Simulation summary

GFN1-xTB (tight binding) gives a sheet of BAs an average in-plane Young's modulus Y2D of 121.0 N/m.
PW91 predicts that double perovskite cesium silver indium bromide (at 1.5 GPa) has a volume of 33.1 A^3/atom.